{"formula": "Mo(CO)₆ on the 2×1 reconstructed Si(100) surface terminated by one H per dimer atom", "case": "molecular adsorption, coverage 0.85 nm⁻²", "xc": "r2SCAN+rVV10", "E_def(surface) [eV]": 0.01, "E_def(adsorbate) [eV]": 0.01, "interaction energy between the deformed adsorbate and the deformed surface [eV]": -0.43, "nonlocal correlation contribution to the adsorption energy (dispersion) [eV]": -0.35}
{"formula": "amorphous HfO₂ bearing 6.7 OH per nm², with adsorbed SiH₃Cl", "case": "molecular adsorption, coverage 0.84 nm⁻²", "xc": "r2SCAN+rVV10", "remark": "one small patch, and a learned potential made the glass; at best metastable, as a reacted form is lower in r2SCAN+rVV10", "E_def(surface) [eV]": 0.61, "E_def(adsorbate) [eV]": 1.31, "interaction energy between the deformed adsorbate and the deformed surface [eV]": -2.58, "nonlocal correlation contribution to the adsorption energy (dispersion) [eV]": -0.38, "ΔZPE_ads [eV]": 0.10, "maximum harmonic frequency of the adsorbate [cm^-1]": 2338}
{"formula": "CH2 adsorbed on bare monoclinic ZrO2(-111)", "case": "coverage 0.75 per nm², intact", "xc": "r2SCAN+rVV10", "E_def(surface) [eV]": 0.62, "E_def(adsorbate) [eV]": 0.20, "interaction energy between the deformed adsorbate and the deformed surface [eV]": -3.78, "nonlocal correlation contribution to the adsorption energy (dispersion) [eV]": -0.12, "ΔZPE_ads [eV]": 0.25, "maximum harmonic frequency of the adsorbate [cm^-1]": 3097}
{"formula": "Si₂Cl₆ adsorption on clean Ia-3 In₂O₃(111)", "case": "molecular adsorption, coverage 0.56 nm⁻²", "xc": "r2SCAN+rVV10", "remark": "at best metastable, as a reacted form is lower in r2SCAN+rVV10", "E_def(surface) [eV]": 0.03, "E_def(adsorbate) [eV]": 0.15, "interaction energy between the deformed adsorbate and the deformed surface [eV]": -1.22, "nonlocal correlation contribution to the adsorption energy (dispersion) [eV]": -0.61}